Within HSE06 on r²SCAN geometries, an O atom (bonded to 2 Ga and 1 Zn; 2.39 Å from the defect) at an O vacancy (charge +2; the missing O was bonded to 2 Ga and 1 Zn; nearest metals Zn at 2.1 Å, Ga at 2.4 Å, Ga at 2.6 Å, Ga at 2.9 Å and Ga at 3.2 Å) in amorphous Ga-Zn-O with Ga:Zn = 5:1 (remark: such values missed their lab check; a learned potential made the glass) is found to have a C_Q(¹⁷O) of 6.89 MHz.
An O atom (bonded to 1 In and 2 Ga at 1.83 to 2.02 Å) in amorphous In-Ga-O with In:Ga = 1:1 (quenched, defect-free, sample ID 7) was studied in LAK on r²SCAN geometries (remark: such values missed their lab check; a learned potential made the glass), where its C_Q(¹⁷O) equals 4.74 MHz.